First-principles data

Within B3LYP-D4/C-PCM, the third intermediate in the aqueous cleavage of the Si-O bond of Si(OH)2F-OSiH3 (a cluster model of SiO2) by water (4 further explicit waters, in pure water, associative path; at this point: adduct) is found to have an internuclear distance of the scissile Si–O bond to the leaving group of 1.884 Å.
Within DD-RSH-CAM, bismuth substituting for phosphorus in ordered In0.5Al0.5P (space group P-4m2) (remark: not converged with the cell's size) is found to have a photoluminescence linewidth at 300 K for recombination of a conduction-band electron with the defect in charge state +1 of 0.28 eV.
Within r2SCAN-D4/SMD//B3LYP-D4, the aqueous Si(GeH3)(SiH3)(OH)-GeH3 + F⁻ reaction (Si–Ge cleavage, SiGe cluster model) (plus 3 explicit H2O, etchant conc. 1 M, proceeding associatively) (remark: this method missed its lab check; the vibrations don't confirm a saddle) is found to have a ΔG_TS1 relative to the sum of the isolated reactants (Si–F bond making, T = 25 °C) of 34.6 kJ mol⁻¹.
The reaction La-O-H* + Zr(NMe2)4 → La-O-Zr(NMe2)3* + HNMe2 (next cycle's ligand exchange; following O-H* + LaCp3 → O-La(C5H5)2* + CpH and then O-La(C5H5)2* + H2O → O-La(C5H5)(OH)* + CpH and then O-La(C5H5)(OH)* + H2O → O-La(OH)2* + CpH; the grafted La is bonded to two O and two OH of the surface) on α-cristobalite SiO2(101) surface with 4.9 single silanol groups/nm² (calculated in a cell of 1.63 square nanometers) was studied in rev-vdW-DF2//r2SCAN+rVV10 (remark: not checked against measurements; includes a rearrangement of the surface; other bonds change too; the starting surface has a lower form), where its binding energy of the reactant to the surface (negative if bound) equals -2.43 eV.
An aluminum–vacancy defect pair (Al(Si)–V(O)) in zircon-type ZrSiO4 (defect charge of +1) was studied in r2SCAN (remark: such values missed their lab check), where its defect-induced change in the 1s binding energy of one oxygen atom 1.7 Å from the center of the defect (initial-state model, relative to the perfect crystal) equals 0.05 eV, its mean initial-state O 1s binding energy shift of 2 atoms at 1.9 Å from the defect centre, relative to the pristine crystal equals -0.63 eV, its mean initial-state O 1s binding energy shift of 2 atoms at 3.0 Å from the defect centre, relative to the pristine crystal equals 0.29 eV, its defect-induced change in the 1s binding energy of one oxygen atom 3.2 Å from the center of the defect (initial-state model, relative to the perfect crystal) equals 0.59 eV, its mean initial-state O 1s binding energy shift of 2 atoms at 3.4 Å from the defect centre, relative to the pristine crystal equals 0.45 eV and its defect-induced change in the 1s binding energy of one oxygen atom 3.5 Å from the center of the defect (initial-state model, relative to the perfect crystal) equals 0.51 eV.
Within optB88-vdW//rev-vdW-DF2, the reaction Hf(N(CH3)2)2(NH2)(Cp)* + H* → Hf(N(CH3)2)(NH2)(Cp)* + HN(CH3)2* on Hf/N-terminated HfN(100) (remark: the same calculation in rev-vdW-DF2 missed its lab check; a much lower path may exist) is found to have an activation energy Ea (reference: reactants adsorbed separately) of 2.15 eV.
Within TASK, a single oxygen vacancy co-decorated with H and F near the amorphous HfO2/amorphous InGaZnO4 heterointerface (d_int = 0.0 Å (in a-HfO2, from interface #1)) (remark: one site in one model; one charge is only metastable; the same calculation in HSE06 missed its lab check) is found to have a thermodynamic transition level ε(+2/0) relative to the valence band maximum of amorphous InGaZnO4 of 3.41 eV.
TaC (space group Fm-3m) ((111)[11-2] shear loading, all other σij = 0) was studied in r2SCAN (remark: past the first instability in r2SCAN), where its shear-induced dilatation at 14% shear strain equals 1.6 %, its shear-induced dilatation at 17.5% shear strain equals 2.4 %, its shear-induced dilatation at 21% shear strain equals 3.4 %, its shear-induced dilatation at 24.5% shear strain equals 4.4 %, its shear-induced dilatation at 28% shear strain equals 5.5 % and its shear-induced dilatation at 31.5% shear strain equals 6.7 %.
An O atom (bonded to 4 Ga; to 3 Ga without the defect; 3.33 Å from the defect) at interstitial H (charge -1; as a hydroxyl; nearest metals Ga at 2.4 Å, Ga at 2.4 Å, Ga at 2.6 Å, Ga at 2.6 Å and Ga at 2.6 Å) in Ga2O3 with an amorphous structure was studied in r2SCAN (remark: not checked against measurements; a learned potential made the glass; metals trap two of the electrons; includes a lasting rearrangement of the glass; without the cell's charged background, about 0.2 eV higher per unit of positive charge; with the core hole its sign may differ), where its initial-state O 1s core-level shift (CLS) from the mean O binding energy in the defect-free film equals -0.61 eV and its initial-state oxygen 1s core-electron binding energy minus that of the same atom without the defect equals -0.24 eV.
Within HSE06, N on O's site near the interface of Al2O3 on GaN(0001) (0.8 Å into the amorphous Al2O3 from interface 1, the Ga face, (0001), of GaN against Al2O3, at a site bonded to 2 Al + 1 Ga) (remark: one site in one model; this method missed its lab check) is found to have an isotropic HFCC (14N) of the atom with the largest spin population, charge state 0 of 29.1 MHz.
Ca on Al's site next to a vacancy of N in wurtzite AlN (space group P63mc) (in its lowest form at each charge) was studied in r2SCAN (remark: not checked against measurements), where its transition level ε(2+/+) measured from the VBM equals 0.86 eV, its linear pressure coefficient of ε(+2/+1) − E_VBM equals -13 meV/GPa and its shift per unit pressure of the (+2/+1) trap depth measured from the conduction band edge, EC − ET equals 55 meV/GPa.
Rh(100) with adsorbed NHN was studied in rev-vdW-DF2, where its net charge of the adsorbed species by Bader analysis equals -0.62 e, its adsorption-induced work function shift Δφ for a surface area of 1.16 nm² per adsorbate equals -0.28 eV and its highest-frequency harmonic mode of the adsorbate equals 3303 1/cm.
Within HSE06, a cadmium–vacancy defect pair (Cd(Ga)–V(Ga)) in hexagonal GaN (total magnetic moment 2 μB for q = 0 and 3 μB for q = -1, metastable configuration at q = 0) (remark: the same atoms are lower as another defect; may be a broken-symmetry spin state; the spin is unsure; the carrier's state changes on the way, so the curve is extrapolated; the carrier changes its orbital on the way; such barriers missed their lab check, and real ones can be far lower) is found to have an Eb (Marcus), electron capture, q = 0 of 1.54 eV.
A B atom (bonded to 3 Cl, and to O of the surface) of intact adsorbed BCl3 on aminated monoclinic HfO2(001), with 3.8 bridging NH2 and 3.8 bridging OH per nm² (coverage 0.95 per nm²) was studied in PBEsol ΔSCF on r2SCAN+rVV10 geometries (remark: its lab check passed, but had no case like this; the surface is metastable, as it has a lower form), where its B 1s binding energy (referenced to the vacuum level of the adsorbate-free surface, calibrated to one measured line) equals 197.30 eV.
Within r2SCAN with a full core hole, an O atom (neighbours Zn at 1.84 Å (which has 3 O), Zn at 1.85 Å (4 O), Zn at 1.96 Å (4 O)) in InGaZnO4 (amorphous, low density, 4.75 g/cm³) (undefected host, quenched structure no. 6, broadening width 1 eV, energies corrected to reproduce the experimental peak in ZnO) (remark: such values missed their lab check; a learned potential made the glass) is found to have an oxygen K-edge photoabsorption onset (defined by σ reaching 0.25 Mb) of 531.65 eV, a normalized first moment of the O K-edge XAS spectrum over 528–548 eV of 538.70 eV, an energy of the 1st of 2 peaks in the oxygen K-edge X-ray absorption spectrum of 533.6 eV and an energy of the 2nd of 2 maxima in the oxygen K-edge X-ray absorption spectrum of 539.2 eV.
Within r2SCAN, a Ga atom (bonded to 4 O; 2.60 Å from the defect) at interstitial H (charge -1; as a hydroxyl; nearest metals Zn at 2.4 Å, Ga at 2.4 Å, Ga at 2.4 Å, Zn at 2.5 Å and Ga at 2.6 Å) in non-crystalline Ga-Zn oxide of metal composition Ga:Zn = 2:1 (remark: such values missed their lab check; a learned potential made the glass; metals trap two of the electrons; includes a lasting rearrangement of the glass) is found to have a ⁷¹Ga NMR quadrupolar coupling parameter C_Q of -18.9 MHz and an electric-field-gradient (EFG) asymmetry η of 0.15.
A silicon interstitial in β-SiC (3C host, spin-1 defect in charge state +2, symmetry close to C_3v) was studied in DD-PBE0 on HSE06 geometries (remark: the ground state is unsure; the cell is far too small for this state), where its net unpaired spin on all carbon atoms combined equals 0.45 electrons and its net unpaired spin on all silicon atoms combined equals 1.55 electrons.
Within r2SCAN, MgZnO2 in space group Pmc2₁ doped to 2.6×10²¹ cm⁻³ with Ce on the Zn sublattice (12.5% of sites) (ordered alloy, periodically repeated neutral dopants, lattice constants fixed at the undoped r2SCAN values, no SOC) (remark: not checked against measurements; dopant states pin the Fermi level, so the carrier count is an estimate) is found to have a height of the Fermi level above the conduction band bottom for rigid-band doping of the pure crystal to the same free-electron density of 1.353 eV and a DOS(EF) of the pristine host under equivalent rigid-band electron doping of 2.9e+21 per eV per cm³.
Within PBEsol, ZrO2 (space group P42/nmc) (tetragonal phase, pulled along [110] with every other stress component zero) (remark: past the first instability in r2SCAN) is found to have a true stress in tension at 48.8% strain of 94.2 GPa, a true stress in tension at 50% strain of 93.3 GPa, a true stress in tension at 52.5% strain of 93.1 GPa and a true stress in tension at 55% strain of 91.6 GPa.
The reaction F* + H* → HF(g) (recombinative desorption) at two neighbouring top atoms (Ge-F and Ge-H) on Si(111) with H termination away from the reaction site (cell cross-section 1.15 nm² parallel to the surface) was studied in r2SCAN+rVV10 (remark: this method missed its lab check on barriers; a state with two lone dangling bonds may have a lower, spin-polarized form), where its forward activation energy equals 1.84 eV, its activation energy of the reverse reaction starting from the adsorbed products equals 0.11 eV and its overall reaction barrier, maximum energy rise from any state to a subsequent state, including product desorption equals 2.13 eV.
Nickel substituting for aluminum in Al7BN8 (space group Cm) (ordered alloy, 4-fold N-coordinated 4b site, mean host bond length 1.90 Å, optimal growth conditions for incorporation on this site, μ(Ni) = 0 eV and μ(Al) = -2.23 eV with respect to the elements) was studied in r2SCAN with HSE06 band edges (remark: the host itself is unstable; the chemical potentials are unsure; an unsure finite-size correction; not checked against measurements), where its formation energy at the VBM for charge state +3 equals -0.04 eV and its formation energy at the VBM for charge state -3 equals 13.52 eV.
Within PBEsol on rescaled r2SCAN geometries, an isolated [001] wire in vacuum, 0.45 nm in diameter, of TiSi2 (space group Cmcm) (modeled as a periodic TiSi3 cell of 4 atoms) (remark: not checked against measurements; partly reconstructed from the ideal cut) is found to have an excess energy with respect to bulk at 0 K with diamond-cubic silicon as the reference for surplus atoms of 1.846 eV atom⁻¹ and a surface energy per nominal area at 0 K (excess atoms referenced to diamond-cubic Si) of 2.37 J/m².
Within LC-ωPBE-D3(BJ)/SMD//B3LYP-D4, the aqueous cleavage of the Si-N bond of Si(OH)3-NH2 (a cluster model of silicon nitride) by water (helped by H3PO4) (3 further explicit waters, etchant at 1 mol/L, associative path) (remark: this method missed its lab check; another of the molecules may react from a side branch more easily; ωB97M-V's Si-N barriers are far below those from measured etch rates) is found to have a Gibbs free energy barrier at 25 °C (largest rise from the reactants or any preceding minimum) of 33.4 kJ mol⁻¹ and a log10 of the Eyring rate constant per bond (s⁻¹) at 25 °C and 1 M etchant of 6.9.
An O atom (bonded to 2 Ga and 1 Zn; 2.71 Å from the defect) at an O vacancy holding one H (charge -1; as H on metal; the missing O was bonded to 1 Ga and 3 Zn; nearest metals Zn at 1.7 Å, Zn at 1.9 Å, Ga at 2.2 Å, Zn at 2.6 Å and Ga at 3.2 Å) in non-crystalline Ga-Zn oxide of metal composition Ga:Zn = 1:1 was studied in r2SCAN (remark: not checked against measurements; a learned potential made the glass; metals trap two of the electrons; without the cell's charged background, about 0.2 eV higher per unit of positive charge; with the core hole its sign may differ), where its initial-state O 1s core-level shift (CLS) from the mean O binding energy in the defect-free film equals -0.07 eV and its initial-state oxygen 1s core-electron binding energy minus that of the same atom without the defect equals -0.26 eV.
the gas-phase reaction Hf(MeCp)2(CH3)2 + cyclo[OSiH2OSiH2OSiH2] → Hf(OSiH2OSiH2OSiH2(cyclo[C(CH3)CHCHCHCH]))(MeCp)(CH3)2 (second reactant: a molecular model of a siloxane ring of three Si; surface modeled: silica) was studied in ωB97X-D3(BJ), where its Hf···C distance for the cleaved bond in the product equals 4.52 Å, its Mayer bond order of the broken Hf-C bond in the product equals 0.00, its d(Hf–O) of the new bond in the product equals 1.96 Å, its Mayer bond order of the product's new hafnium–oxygen bond equals 0.92, its d(Si–C) of the new bond in the product equals 1.90 Å and its Mayer bond order of the product's new silicon–carbon bond equals 0.86.
an individual rhodium adatom on the surface of monolayer 1T-HfS2 was studied in r2SCAN+rVV10, where its shortest distance to an S atom at the transition state of the lowest-barrier hop equals 2.26 Å, its height h at the TS of the most favorable hop, above the top atom of the clean surface equals 0.32 Å, its Bader charge in the transition state (TS) of the easiest hop equals -0.01 e and its unsigned Hirshfeld spin moment of the adatom in the transition state for the easiest hop equals 0.70 Bohr magnetons.
An O atom (neighbours In at 2.02 Å (which has 5 O), In at 2.05 Å (5 O), Zn at 2.09 Å (5 O), Zn at 2.33 Å (5 O); 2.54 Å from the defect) at an O vacancy (charge +2; the missing O was bonded to 3 In and 1 Zn; nearest metals Zn at 1.8 Å, In at 2.5 Å, In at 2.7 Å, In at 2.7 Å and Zn at 3.0 Å) in amorphous In-Zn oxide (In:Zn = 1:1) was studied in r2SCAN ΔSCF (remark: not checked against measurements; a learned potential made the glass; includes a lasting rearrangement of the glass; without the cell's charged background, about 0.2 eV higher per unit of positive charge), where its XPS chemical shift ΔEb of the O 1s level relative to its mean in the defect-free film equals -0.49 eV.
Within rev-vdW-DF2 on r2SCAN+rVV10 geometries, Pd adatom on a free-standing GaS monolayer containing a single top-layer S vacancy (remark: not checked against measurements) is found to have an energy barrier for passing through the monolayer from its lowest-energy site of 2.91 eV.
Within HSE06 on r2SCAN geometries, Ge-doped cubic BN (F-43m) with 6.25% of the N sites substituted (5.3×10²¹ cm⁻³) (without spin-orbit coupling, r2SCAN cell size and shape kept as before doping, periodically spaced neutral dopants, local point group -43m) (remark: not checked against measurements; another form is close in energy, and other methods may prefer it; its carriers are neither clearly free nor bound; the valence band edge is ill-defined) is found to have a computed mean position of the majority-spin Ge p level in the band gap with respect to the valence band top of 1.41 eV, a computed lowest energy of the majority-spin Ge p-like state in the forbidden gap, measured from the valence-band maximum of 1.21 eV, a computed top of the majority-spin Ge p impurity band in the band gap, measured from the valence band maximum of 1.62 eV, an occupation of the in-gap majority-spin Ge p state of 100 % and an on-site Ge contribution to the majority-channel Ge p state in the forbidden gap of 35 %.
CH2NH adsorbed on Al-terminated NiAl(100) was studied in detailed balance with unit sticking on optB88-vdW//rev-vdW-DF2 (remark: the same calculation in rev-vdW-DF2 missed its lab check on binding energies), where its log10(k_des/s⁻¹) at 200 °C equals -12.3, its log10(k_des/s⁻¹) at 300 °C equals -7.0 and its log10(k_des/s⁻¹) at 400 °C equals -3.4.
Within LAK on r2SCAN geometries, an O atom (neighbours Ga at 1.86 Å (which has 4 O), Ga at 1.90 Å (3 O), In at 2.25 Å (6 O); 2.49 Å from the defect) at an O vacancy with one H 3.0 Å away (charge 0; as a hydroxyl; the missing O was bonded to 1 In and 2 Ga; the metals nearest to the vacant site are Ga at 1.4 Å, In at 1.7 Å, Ga at 1.7 Å, Ga at 3.3 Å and Ga at 3.4 Å) in In-Ga-Zn oxide (amorphous, 1:4:1 metal atomic ratio) (remark: not checked against measurements; a learned potential made the glass; it may ionize in a larger cell) is found to have a contact hyperfine parameter for O-17 of -46.6 MHz, a ¹⁷O HFC tensor principal value of least magnitude of -41.3 MHz, an intermediate-magnitude ¹⁷O A-tensor principal component of -42.2 MHz and a principal ¹⁷O HFCC (largest in magnitude) of -56.4 MHz.
A chlorine–magnesium defect pair (Cl(O)–Mg(Al)) in sapphire (Al2O3) (charge +1, spin 1/2, about C1 symmetry, nucleus: Al with 5 O at 1.77 to 2.02 Å and 1 Cl at 2.26 Å, 2.02 Å from the atom with the most spin) was studied in DD-PBE0 on HSE06 geometries (remark: this charge is never the stable one), where its Voronoi spin population of the atom equals -0.006 electrons.